Simulation summary

regular C-C bond near the SiO₂/4H-SiC interface (polar faces, model 4), 1.1 Å into the 4H-SiC from interface 1, the Si face, (0001), of 4H-SiC against SiO2, total charge 0, reaction: C-C + H2S → C-SH + H-C; HISS (remark: one path at one site in one model; an end point may not be fully relaxed; more than one step, with one saddle converged; not checked against measurements); apparent reaction barrier measured from the isolated neutral site and gaseous H₂S: 4.95 eV